First-principles data

cesium thallium palladium iodide Cs7TlPd4I24 [I-42m] by HSEsol => density 5.34 g/cm³, energy above competing phases 10 meV/atom
magnesium molybdenum oxide Mg3MoO6 [R-3] by r2SCAN+rVV10 => density 4.10 g/cm³, energy above competing phases 63 meV/atom, cohesive energy 5.52 eV/atom
copper platinum selenide CuPt5Se8 [F-43m] by r2SCAN => density 9.57 g/cm³, energy above competing phases 69 meV/atom, cohesive energy 4.10 eV/atom, states at Fermi level 0.37 per eV per atom
lithium vanadium molybdenum oxide LiVMoO6 [Cm] by r2SCAN+rVV10 => density 4.05 g/cm³, energy above competing phases 9 meV/atom, cohesive energy 5.64 eV/atom
NdFe12B6 [R-3m] by r2SCAN => density 7.25 g/cm³, states at Fermi level 0.58 per eV per atom
Ca3Cr2O7 [Cmc21] by r2SCAN => density 4.14 g/cm³, energy above competing phases 25 meV/atom, cohesive energy 5.53 eV/atom
Sr2V3O9 [Cc] by r2SCAN+U+rVV10 => density 4.30 g/cm³, energy above competing phases -8 meV/atom
Eu3HgO [Pm-3m] by r2SCAN => density 8.98 g/cm³, energy above competing phases 15 meV/atom, cohesive energy 3.46 eV/atom, states at Fermi level 1.31 per eV per atom
Al8C3N4 [R-3m] by r2SCAN => density 3.10 g/cm³, energy above competing phases 116 meV/atom, cohesive energy 5.57 eV/atom, states at Fermi level 0.09 per eV per atom [measured: density = 3.05 g/cm³]
CuTa3O8 [C2/m] by r2SCAN+rVV10 => density 5.97 g/cm³, energy above competing phases 227 meV/atom, cohesive energy 6.87 eV/atom
Li-Ir compound LiIr [P-6m2] by r2SCAN => density 12.46 g/cm³, energy above competing phases 31 meV/atom, cohesive energy 4.59 eV/atom, states at Fermi level 0.73 per eV per atom
chromium zirconium oxide Cr2ZrO8 [P-3m1] by r2SCAN+rVV10 => density 3.57 g/cm³, energy above competing phases -14 meV/atom, cohesive energy 5.59 eV/atom
Sb2SiTe4 [R-3m] by r2SCAN+rVV10 => density 6.09 g/cm³, energy above competing phases 111 meV/atom, cohesive energy 2.91 eV/atom
magnesium carbide Mg2C [Fm-3m] by r2SCAN => density 2.53 g/cm³, energy above competing phases 161 meV/atom, cohesive energy 3.52 eV/atom [measured: density = 2.503 g/cm³ (cubic)]
copper indium sulfide CuIn5S8 [F-43m] by r2SCAN+rVV10 => density 4.87 g/cm³, energy above competing phases -15 meV/atom, cohesive energy 3.75 eV/atom [measured: Cu0.5In2.5S4 (alloy, spinel, Fd-3m): density = 4.85 g/cm³ (X-ray density)]
strontium gallium bromide SrGa2Br6 [R3] by r2SCAN => density 3.50 g/cm³, energy above competing phases 4 meV/atom, cohesive energy 3.11 eV/atom